Simulation summary

At the HSE level, cubic HfAuZn2 in F-43m shows a lowest Γ-point phonon frequency excluding acoustic modes (imaginary reported as negative) of 111.1 cm-1. At the r²SCAN level, orthorhombic CoPtCu in Imm2 shows a lowest Γ-point phonon frequency excluding acoustic modes (imaginary reported as negative) of -135.0 cm-1. According to AM05, rocksalt ZnO ([001] axis strained by +1%, remaining dimensions unchanged) has a lowest Γ-point phonon frequency excluding acoustic modes (imaginary reported as negative) of 183.5 cm-1. According to vdW-DF-C09, orthorhombic AgInSn in Ima2 has a lowest Γ-point phonon frequency excluding acoustic modes (imaginary reported as negative) of 41.86 cm-1. According to PET-MAD-S 1.6+D3(BJ) (machine-learned potential), monoclinic HgNO2 in P21/c has a lowest Γ-point phonon frequency excluding acoustic modes (imaginary reported as negative) of 31.85 cm-1. At the DFT-LDA level, rhombohedral Bi shows a lowest Γ-point phonon frequency excluding acoustic modes (imaginary reported as negative) of 62.81 cm-1. At the GGA-PBEsol level, orthorhombic AgCuAl6 in Cmmm shows a lowest Γ-point phonon frequency excluding acoustic modes (imaginary reported as negative) of 82.06 cm-1, a total EPC strength λ of 0.370 and an average distance an electron travels between collisions at 300 K of 16.71 nm. According to GGA-PBEsol, rhombohedral CdB2PbO6 in R-3 has a lowest Γ-point phonon frequency excluding acoustic modes (imaginary reported as negative) of 113.5 cm-1, a ⟨ε_∞⟩ of 4.602, a long-wavelength index of refraction (isotropic average) of 2.145 and a birefringence n_∥ − n_⊥ relative to the optic axis of -0.283. At the GGA-PBEsol level, monoclinic RuAsTe in P21/c (sheared by +1.8% between the [100] and [010] axes) shows a lowest Γ-point phonon frequency excluding acoustic modes (imaginary reported as negative) of 96.14 cm-1. According to GGA-PBEsol, orthorhombic ordered W0.75Mo0.25Ta2 in Immm has a lowest Γ-point phonon frequency excluding acoustic modes (imaginary reported as negative) of 103.3 cm-1. According to GGA-PBEsol, monoclinic LiAgAsCl6 in C2 has a lowest Γ-point phonon frequency excluding acoustic modes (imaginary reported as negative) of 46.98 cm-1. At the MACE-MPA-0 (machine-learned potential) level, SrNiRuGe2 in I-4m2 (+3% biaxial strain in the (001) plane, other dimensions held) shows a lowest Γ-point phonon frequency excluding acoustic modes (imaginary reported as negative) of 98.33 cm-1. At the GGA-PBEsol level, monoclinic Ag2CdSiSe3Te in Cm shows a lowest Γ-point phonon frequency excluding acoustic modes (imaginary reported as negative) of 25.11 cm-1. At the HSE level, tetragonal MgLaMn2Al in I-4m2 (remark: doubtful: it relaxed to a cell whose proportions differ from the given one's by over 8%) shows a lowest Γ-point phonon frequency excluding acoustic modes (imaginary reported as negative) of 89.66 cm-1. At the GFN1-xTB (tight binding) level, tetragonal Pd7In in I4/mmm shows a lowest Γ-point phonon frequency excluding acoustic modes (imaginary reported as negative) of 75.74 cm-1. At the GGA-PBEsol level, trigonal Mg2CdO3 in P-3m1 (+0.8% biaxial strain parallel to (10-10)) shows a lowest Γ-point phonon frequency excluding acoustic modes (imaginary reported as negative) of 122.5 cm-1, a lattice thermal conductivity (κ_xx + κ_yy + κ_zz)/3 at 300 K of 8.497 W/m-K, a lattice thermal conductivity perpendicular to the c axis at 300 K of 9.599 W/m-K and a Tr(κ_L)/3 at 300 K with zero isotopic mass variance of 8.722 W/m-K. According to GGA-PBEsol, monoclinic PbSnSSe in P2/m ([100] axis strained by -1.5%, remaining dimensions unchanged) has a lowest Γ-point phonon frequency excluding acoustic modes (imaginary reported as negative) of -29.33 cm-1. At the r²SCAN level, tetragonal AgAl3Bi2Te2 in P-4m2 shows a lowest Γ-point phonon frequency excluding acoustic modes (imaginary reported as negative) of 32.38 cm-1, a lattice thermal conductivity (κ_xx + κ_yy + κ_zz)/3 at 300 K of 3.821 W/m-K, a lattice thermal conductivity perpendicular to the c axis at 300 K of 4.708 W/m-K and a Tr(κ_L)/3 at 300 K with zero isotopic mass variance of 3.842 W/m-K. According to r²SCAN, tetragonal ordered AlAs0.875Sb0.125 in P-4m2 has a lowest Γ-point phonon frequency excluding acoustic modes (imaginary reported as negative) of 81.55 cm-1, a lattice thermal conductivity (κ_xx + κ_yy + κ_zz)/3 at 300 K of 53.35 W/m-K, a lattice thermal conductivity perpendicular to the c axis at 300 K of 53.82 W/m-K, a c-axis component of the lattice thermal conductivity tensor at 300 K of 52.41 W/m-K and a Tr(κ_L)/3 at 300 K with zero isotopic mass variance of 53.90 W/m-K. According to HSE, rocksalt GaTe in Fm-3m (sheared by +6.75% between the [001] and [110] axes) has a lowest Γ-point phonon frequency excluding acoustic modes (imaginary reported as negative) of 58.64 cm-1. At the PET-OMat-S (machine-learned potential) level, tetragonal ordered W0.5Mo0.5Pt in P4/mmm shows a lowest Γ-point phonon frequency excluding acoustic modes (imaginary reported as negative) of 88.35 cm-1. According to HSE, trigonal SrFe2Sb2 in P-3m1 (in the unit cell of SrMn2Sb2) (remark: doubtful: it relaxed to a cell whose proportions differ from the given one's by over 8%) has a lowest Γ-point phonon frequency excluding acoustic modes (imaginary reported as negative) of -286.0 cm-1. According to GGA-PBEsol, tetragonal BaMgAu in P4/nmm has a lowest Γ-point phonon frequency excluding acoustic modes (imaginary reported as negative) of 48.43 cm-1, a 300 K lattice-scattering resistivity in the basal plane of 26.38 uOhm cm, a total EPC strength λ of 0.522 and an average distance an electron travels between collisions at 300 K of 5.218 nm. At the rVV10 level, trigonal TiSeTe in P3m1 (in the unit cell of MnSeTe) shows a lowest Γ-point phonon frequency excluding acoustic modes (imaginary reported as negative) of 113.0 cm-1.